scandium carbodiimide (space group R-3c), Cu interstitial (Cu_i) | r²SCAN with HSE06 band edges | transition level above valence band (+2/+1) 1.08 eV | transition level below conduction band (+2/+1) 3.59 eV | transition level above valence band (+1/-1) 3.76 eV | transition level below conduction band (+1/-1) 0.91 eV | transition level above valence band (-1/-2) 4.37 eV | transition level below conduction band (-1/-2) 0.30 eV
Ce2CrN3 (cerium chromium nitride) (space group Immm), (001) slab, N termination above Ce | r²SCAN | outer atoms move out from slab middle (N) -0.04 Å
Bi2MgO4 (bismuth magnesium oxide) (space group C2/m), (001) slab, O termination above Bi | r²SCAN | surface energy 0.25 J/m²
CeYb3S6 (space group P21/m), (100) surface, ending in S over Yb | r²SCAN+rVV10 | outer atoms move out from slab middle (S) 0.15 Å
Cu3AsSe2S2 (space group C2), (001) surface, ending in half a plane of Cu over Se | r²SCAN | mean surface energy 0.37 J/m² | mean tensile surface stress averaged over directions 0.0 N/m
NdP5 (neodymium phosphide) (space group P2_1/m), (010) slab, NdP termination above P, from the bulk band edges | r²SCAN (remark: 4f levels left out) | ionization energy 4.24 eV
orthorhombic yttrium tungstate (space group Pbcn), H interstitial (H_i) | HSE (remark: further charges may be stable) | transition level above valence band (+1/-1) 4.48 eV | transition level below conduction band (+1/-1) 1.68 eV
Ga4 Ge1 Sb2 Te1 (space group I-42m), F-for-Te substitution (F_Te), at the allowed chemical potentials that minimize its formation energy | r²SCAN+rVV10 with HSE06 band edges | formation energy with Fermi level at valence band top (charge +1) 1.79 eV | formation energy with Fermi level at valence band top (charge 0) 2.40 eV | formation energy with Fermi level at valence band top (charge -1) 2.61 eV | formation energy with Fermi level at valence band top (charge -2) 3.72 eV | formation energy with Fermi level at valence band top (charge -3) 4.33 eV
Pb2CdO2F2 (space group C2/m) | r²SCAN+rVV10 | exfoliation energy 27.9 meV/Å² | exfoliation energy 93 meV/atom | layer ionisation energy 5.99 eV | layer electron affinity 2.10 eV
Zn2SiO4-III (space group Pnma), interstitial Zn, in the growth that favours it most | r²SCAN with HSE06 band edges (remark: further charges may be stable) | formation energy with Fermi level at valence band top (charge +2) -5.32 eV
m-zirconium dioxide, Ca–F defect pair (Ca_Zr–F_O) | HSE (remark: shallow levels aren't counted) | lowest stable charge -1 e
Hf3ZrO8 (hafnium zirconium oxide) (space group P1), Hf interstitial (Hf_i) | HSE (remark: further charges may be stable) | transition level above valence band (+4/+3) 4.10 eV | transition level below conduction band (+4/+3) 1.68 eV | transition level above valence band (+3/0) 4.33 eV | transition level below conduction band (+3/0) 1.45 eV
Cs3AsS4 (space group Pnma), Cs vacancy, site 4c at 0.16 0.25 0.09, in the growth that favours it most | r²SCAN+rVV10 with HSE06 band edges (remark: further charges may be stable) | formation energy with Fermi level in mid gap 0.34 eV
orthorhombic Gd2TiO5, (001) slab, O termination above Gd | r²SCAN | surface energy 1.34 J/m²
RuIr3O8 (ruthenium iridium oxide) (space group Immm), Ta at infinite dilution | r²SCAN (remark: it replaces Ir; with a chemical potential of -0.65 eV for the replaced atom) | heat of solution from its element -7.14 eV
As1 Cd1 P1 Sn1 (space group I2_12_12_1) | r²SCAN+rVV10 | calculated least direct gap 0.40 eV | calculated band gap with spin-orbit coupling 0.36 eV